DFT results

DFT-HSE06 gives the (100) surface of Zn6S5Se (C2) (11.5 Å film) a mean nearest-neighbour distance of 2.314 Å, a vertical distance between the film's topmost and bottommost nuclei of 9.922 Å and a shortest nearest-neighbor distance of 2.266 Å. DFT-r2SCAN gives the (100) surface of NbWMo4 (Cmm2) (6.3 Å film) a mean nearest-neighbour distance of 2.521 Å, a vertical distance between the film's topmost and bottommost nuclei of 4.822 Å and a shortest nearest-neighbor distance of 2.460 Å. r2SCAN+D3(BJ) predicts that a sheet of Sn4GeSSe9 (Cm) (1 layer) has a mean nearest-neighbour distance of 2.633 Å, a height difference Δz between the highest and lowest atoms of 3.228 Å, a cell parameter a of 3.769 Å and a unit-cell edge length b of 32.53 Å. DFT-r2SCAN gives the (001) facet of HfTi4N4 (I4/m) (4.2 Å thin film) a mean nearest-neighbour distance of 2.079 Å, a vertical distance between the film's topmost and bottommost nuclei of 2.353 Å and a shortest nearest-neighbor distance of 2.062 Å. DFT-r2SCAN predicts that the (10-11) facet of YCr6Ge6 (P6/mmm) (7.7 Å thin film) (remark: doubtful) has a mean nearest-neighbour distance of 2.534 Å, a vertical distance between the film's topmost and bottommost nuclei of 7.045 Å and a shortest nearest-neighbor distance of 2.485 Å. DFT-PBEsol gives the (010) facet of Sr2UCu2S5 (C2/m) (3.9 Å thin film) a mean nearest-neighbour distance of 2.357 Å, a vertical distance between the film's topmost and bottommost nuclei of 4.517 Å and a shortest nearest-neighbor distance of 2.180 Å. DFT-PBEsol predicts that the (100) surface of Co4Pt4Ni (I4/mmm) (7.9 Å film) has a mean nearest-neighbour distance of 2.484 Å, a vertical distance between the film's topmost and bottommost nuclei of 6.543 Å and a shortest nearest-neighbor distance of 2.288 Å. DFT-PBEsol predicts that the (110) facet of In2GaAs3 (C2221) (5.7 Å thin film) has a mean nearest-neighbour distance of 2.572 Å, a vertical distance between the film's topmost and bottommost nuclei of 4.593 Å and a shortest nearest-neighbor distance of 2.457 Å.